Computed values

formula  space group  system  theory  remark  result
hydrogenated amorphous silicon nitride (SiN:H) with 20% H (modelled as Si44N62H26)  -  reaction Si-H + HF → Si-F + H2 of one molecule with one Si-H bond, at one 1.48 Å bond picked for a low transition state, with the attacked Si bonded to H at 1.48, N at 1.69, N at 1.72 and N at 1.78 Å, and the leaving H to 1 Si  r2SCAN+rVV10  this method missed its lab check on reaction energies; the glass is a bond-switching model  Gibbs free energy of reaction at 25 °C with the byproduct released to the gas phase and each gas at 1 bar -1.61 eV; Gibbs free energy of reaction at 400 °C with the byproduct released to the gas phase and each gas at 1 bar -1.52 eV; Gibbs free energy of reaction at 900 °C with the byproduct released to the gas phase and each gas at 1 bar -1.44 eV
alpha-quartz O2Si  P3221  F in an interstitial position (F_{i}), lowest-energy configuration for each charge state  DD-r2SCAN  not checked against measurements  acceptor ionization energy (0/1−) 3.91 eV; pressure dependence of the (0/-1) level above EV, d(ET − EV)/dP -21 meV/GPa; ∂(E_CBM − ε(0/-1))/∂P 150 meV/GPa
NTi2  P42/mnm  fluorine trapped by the titanium vacancy, fluorine with 5 Ti and 2 N in its coordination shell  r2SCAN meta-GGA  -  closest F-Ti contact 2.08 Å; closest F-N contact 2.49 Å; off-center displacement of F from the vacancy at the nearest ideal Ti site 1.67 Å
c-BP  -  W substitutional on B (W_{B}), net charge -1 per defect, number density 1 x 10^20/cm^3, scattering by free charge carriers excluded  r2SCAN + T-matrix and Boltzmann transport  this method missed its lab check on dopants that give free carriers  avg. phonon-defect scattering rate (ΔIFC only, f = 1.5 THz) 0.083 ns⁻¹; avg. phonon-defect scattering rate (ΔIFC only, f = 2 THz) 0.26 ns⁻¹; avg. phonon-defect scattering rate (ΔIFC only, f = 3 THz) 1.4 ns⁻¹; avg. phonon-defect scattering rate (ΔIFC only, f = 4 THz) 4.7 ns⁻¹; avg. phonon-defect scattering rate (ΔIFC only, f = 6 THz) 71 ns⁻¹; avg. phonon-defect scattering rate (ΔIFC only, f = 8 THz) 180 ns⁻¹
substitutional Ir on the Ti site in amorphous TiN  -  sample mean, one value per site  PBEsol on r2SCAN geometries  not checked against measurements; a learned potential made the glass  substitutional formation energy referenced to bulk Ir and bulk Ti 3.68 eV
the gas-phase reaction Ge(OEt)4 → Ge(OH)(OEt)3 + C2H4  -  -  transition-state theory on CCSD(T)//PBE0-D3(BJ)  not checked against measurements  log10 of the first-order rate coefficient at the high-pressure limit, in s⁻¹, at 200 °C -14.8; log10 of the first-order rate coefficient at the high-pressure limit, in s⁻¹, at 300 °C -9.7; log10 of the first-order rate coefficient at the high-pressure limit, in s⁻¹, at 400 °C -6.2
Hf0.25Zr0.75O2 in the tetragonal P42/nmc phase with 6.25% cerium substitution on the cation sublattice  -  fully relaxed, single Zr23Hf7Ce2O64 SQS  HSE06 on r2SCAN+rVV10 geometries  not checked against measurements  HOMO energy relative to the polar Pca2_1 phase, anion-aligned -0.19 eV; CBM relative to the polar Pca21 phase's CBM, anion-aligned 0.10 eV
amorphous In-Zn-O with In:Zn = 1:3  -  O atom (bonded to 4 Zn; 2.65 Å from the defect) at an O vacancy holding one H (charge -1; as H on metal; the missing O was bonded to 1 In and 3 Zn; nearest metals Zn at 1.5 Å, Zn at 1.7 Å, Zn at 1.8 Å, Zn at 2.6 Å and Zn at 2.9 Å)  LAK on r2SCAN geometries  such values missed their lab check; a learned potential made the glass; metals trap two of the electrons, and in HSE06 such forms are almost never as stable as charge +1  ¹⁷O C_Q 3.85 MHz
Cu  Fm-3m  interstitial O-O pair, 108 atoms in the defect-free supercell  PBEsol on rescaled r2SCAN geometries  not checked against measurements; only an order of magnitude, with no vibrational entropy  log₁₀ Keq for the pairing reaction X + Y ⇌ XY at 100 °C (dilute limit, concentrations normalized per host atom) 5.0; log₁₀ Keq for the pairing reaction X + Y ⇌ XY at 400 °C (dilute limit, concentrations normalized per host atom) 3.1
elementary step SiClCH3* → CH3* + SiCl* on CoSi(100) with mixed Co/Si termination  -  -  harmonic transition-state theory on RPBE//rev-vdW-DF2  -  log10 of the forward rate constant in s⁻¹ at 200 °C 2.3; log10 of the forward rate constant in s⁻¹ at 300 °C 4.2; log10 of the forward rate constant in s⁻¹ at 400 °C 5.5; log10(k_rev/s⁻¹) at 300 °C, per site at unit coverages 7.6
InGaZnO4 in the amorphous phase  -  O atom (neighbours Ga at 1.83 Å (which has 4 O), Zn at 2.00 Å (4 O), In at 2.05 Å (4 O)), quenched structure 7 without defects, reorganized into a lower-energy form, spectrum broadened by 1 eV, energy scale aligned using the measured ZnO peak  r2SCAN with a full core hole  such values missed their lab check; a learned potential made the glass  E_onset (O K-edge, σ = 0.25 Mb) 531.73 eV; normalized first moment of the O K-edge XAS spectrum over 528–548 eV 538.47 eV; oxygen K-edge absorption peak energy (1st of 3 peaks) 534.4 eV; energy of the 2nd of 3 maxima in the oxygen K-edge X-ray absorption spectrum 536.4 eV; oxygen K-edge NEXAFS peak position (3rd peak out of 3) 544.9 eV
amorphous In-Zn-O with In:Zn = 1:2  -  In atom (neighbours O at 2.14, 2.17, 2.19, 2.24, 2.25 and 2.36 Å; nearest metal In at 3.13 Å; 2.77 Å from the defect) at interstitial H (charge +1; as a hydroxyl; nearest metals Zn at 2.3 Å, Zn at 2.4 Å, In at 2.4 Å, Zn at 2.4 Å and In at 2.8 Å)  r2SCAN ΔSCF  not checked against measurements; a learned potential made the glass; without the cell's charged background, about 0.2 eV higher per unit of positive charge  EB(In 3d) − ⟨EB(In 3d, defect-free film)⟩ 0.33 eV
polar orthorhombic (Pca21) Hf0.5Zr0.5O2 with Ge on 6.25% of the cation sites  -  epitaxially strained to the (111) plane of the polar phase at -1% biaxial strain, in its own lowest-energy orientation, single Hf15Zr15Ge2O64 SQS  GGA-PBEsol  not checked against measurements  shortest lattice parameter of the pseudocubic cell 4.990 Å; second-longest pseudocubic lattice parameter 5.024 Å; longest cell edge in the pseudocubic setting 5.250 Å
wurtzite-type Al0.75Sc0.25N(0001) capacitor with N-terminated TaN(111) electrodes at zero bias  -  8 cation layers thick, ordered alloy with zigzag minority-cation chains, rocksalt TaN strained to match the film, abrupt interfaces, single domain, layers numbered from the interface the polarization points away from  r2SCAN+rVV10  not checked against measurements; an electrode reconstructed  avg. cation Bader charge, cation plane no. 7 2.26 e; avg. cation Bader charge, cation plane no. 8 2.27 e
Ga0.75Sc0.25N (wurtzite), La content 4.17% of cation sites  -  zero stress, single Ga34Sc12La2N48 SQS, monodomain state  DFT-LDA  the same calculation in r2SCAN+rVV10 missed its lab check  piezoelectric strain coefficient d33 11.8 pm/V; piezoelectric strain coefficient d31 -4.8 pm/V; piezoelectric strain coefficient d15 -4.9 pm/V; d33,f (clamped film, along c) 7.12 pm/V
a free-standing (101) film of 8 cation layers cut from polar orthorhombic (Pca21) HfO2  -  polar axis c, with 3 H2O taken up on each face per 36 Å² cell  LDA on r2SCAN+rVV10 geometries  not checked against measurements; it may have no barrier to the lower form; sensitive to the arrangement of H; only metastable  E_vac(P+ face) − E_vac(P− face) -2.81 eV
hydrogenated amorphous silicon carbonitride (SiCN:H) with 39% H (modelled as Si36N22C28H54)  -  reaction Si-CH3 + HBr → Si-Br + CH4 of one molecule with one Si-CH3 bond, at one 1.86 Å bond picked as typical, with the attacked Si bonded to 2 N and 2 C, and the leaving C to 3 H and 1 Si at angles of 110°, 111° and 112° to the bond  r2SCAN+rVV10  this method missed its lab check on reaction energies; the glass is a bond-switching model  E_products − E_reactants (free molecule and empty glass as reactants, byproduct removed to the gas phase) -1.21 eV
substitutional Ag on the W site in amorphous W2C  -  sample mean, one value per site  PBEsol on r2SCAN geometries  not checked against measurements; a learned potential made the glass  substitutional formation energy referenced to bulk Ag and bulk W 1.80 eV
gaseous AlMe3(NH3)  -  name: amminetrimethylaluminium  ωB97X-D3(BJ)  -  zero-point energy 3.950 eV
GaN (wurtzite), In content 33.3% of cation sites  -  (0001) growth plane, -3% biaxial strain, one quasi-random Ga32In16N48 simulation cell, free of domain walls  r2SCAN+rVV10  not checked against measurements  C11 341 GPa; C12 165 GPa; C13 114 GPa; C33 390 GPa; C44 69 GPa
hydroxylated m-ZrO2(-111) with 4.5 × 10¹⁴ bridging OH/cm²  -  reaction O-H* + Mo(PhEt)2 → O-Mo(PhEt)(PhEt·H)* (Mo(PhEt)2 = bis(ethylbenzene)molybdenum), supercell area 1.33 nm², p_gas = 10 Pa  transition-state theory on r2SCAN+rVV10  this method missed its lab check on sticking probabilities; a lower path may exist; the product can fall back, so it assumes a further step that takes 1 s; with estimated vibrations  log10 of the site-normalised net rate (s⁻¹) at 150 °C, parallel reactions not considered -8.5; log10 of the site-normalised net rate (s⁻¹) at 250 °C, parallel reactions not considered -9.7; log10 of the site-normalised net rate (s⁻¹) at 350 °C, parallel reactions not considered -10.5; log10 of the site-normalised net rate (s⁻¹) at 450 °C, parallel reactions not considered -11.0
clean W(110)  -  inhibitor layer of pyrrole (bound by pyrrole → C4H4N* + ½ H2), lateral cell area: 1.48 nm²  r2SCAN+rVV10  this method missed its lab check on layers' densities and losses; the full layer is unfavourable at 200 °C and 100 Pa  saturation density of molecules, until sites are exhausted or further molecules bind over 2.0 eV more weakly than the first 4.7 molecules per nm²
wurtzite AlN with Ca on 25% of the cation sites and Zr on 25% of the cation sites  -  stress-free, one quasi-random Al24Ca12Zr12N48 cell  r2SCAN+rVV10  -  average Z*_Born(Al) for directions perpendicular to c 2.69 e; mean Z*zz of Al (z ∥ c) 2.79 e; average Z*_Born(Ca) for directions perpendicular to c 2.20 e; mean Z*zz of Ca (z ∥ c) 2.26 e; average Z*_Born(Zr) for directions perpendicular to c 3.80 e; mean Z*zz of Zr (z ∥ c) 4.03 e
amorphous In-Ga-O with In:Ga = 1:5  -  In atom (neighbours O at 2.08, 2.09, 2.14, 2.19 and 2.43 Å; nearest metal Ga at 3.33 Å; 3.09 Å from the defect) at interstitial H (charge 0; as H on metal; nearest metals Ga at 2.1 Å, Ga at 2.2 Å, Ga at 2.9 Å, Ga at 2.9 Å and In at 3.1 Å)  HSE06 on r2SCAN geometries  a learned potential made the glass; the structure isn't a minimum in HSE06; this method's Ga and In couplings were 30 to 70% too small in two measured radicals; the isotropic part lacks core polarization; this form is never the stable one in HSE06  isotropic hyperfine constant A_iso of ¹¹⁵In -41.1 MHz; ¹¹⁵In hyperfine coupling tensor principal component (smallest in magnitude) -39.9 MHz; principal value of A(¹¹⁵In) with the second-largest magnitude -40.2 MHz; ¹¹⁵In HFCC (largest-magnitude principal component) -43.1 MHz